First-principles data

Hf4Zr3C2N5 (P1), neutral Zr monovacancy (site 1 of 3), 42-atom simulation cell
functional: HSE06
D(E) averaged from about 0.4 eV below to about 0.4 eV above EF: 0.203 states/eV per atom

Ta3W2Mo3P8 (Pm), neutral W-on-Ta antisite defect (site 2 of 3), 32-atom simulation cell
functional: r²SCAN
D(E) averaged from about 0.4 eV below to about 0.4 eV above EF: 0.395 states/eV per atom

Ir6NiGa5(001) surface (Immm), 6.4 Å thick layer
functional: r²SCAN
remark: doubtful
electron work function: 5.1 eV

Hf2ZrNbS8 (Pm), neutral S interstitial, 24-atom supercell, referenced to the pure elements
functional: PET-OMAD-S (machine-learned potential)
remark: doubtful: it includes the strain energy of another functional's geometry
formation energy: 1.0 eV